## Sn3La9C2 (No. 164)
r²SCAN results
La 5d partial density of states at the Fermi level per eV per La atom: 0.90
La 4f partial density of states at the Fermi level per eV per La atom: 0.11
Sn 5s partial density of states at the Fermi level per eV per Sn atom: 0.010
Sn 5p partial density of states at the Fermi level per eV per Sn atom: 0.28
C 2p partial density of states at the Fermi level per eV per C atom: 0.11

## LaRh2B2 (Fddd)
r²SCAN results
N(EF): 0.38 per eV per atom

## C24H30CdN4O10S2 (No. 5)
r2SCAN+rVV10 results
2p-projected electron count per C site in the occupied bands: 2.7
centre of gravity of the occupied C 2p states with respect to the top of the valence band: -4.41 eV
2p-projected electron count per O site in the occupied bands: 4.8
centre of gravity of the occupied O 2p states with respect to the top of the valence band: -3.12 eV
3p-projected electron count per S site in the occupied bands: 1.5
centre of gravity of the occupied S 3p states with respect to the top of the valence band: -6.79 eV

## Hg3MnS2F6 (P-3m1)
r2SCAN+U+rVV10 results
electron effective mass m*: 0.73 m0